Calculated properties

At the PET-OMAD-S+D3(BJ) (machine-learned potential) level, a sheet of BiSbTe3 (double layer, interlayer rotation 180°, Te–Te eclipsed across the interface) shows an interlayer binding energy E_b of the two sheets of 0.392 J/m².

At the rVV10 level, a sheet of WSeTe (two monolayers stacked with a 180° twist, selenium above tungsten) shows an interlayer binding energy E_b of the two sheets of 0.450 J/m².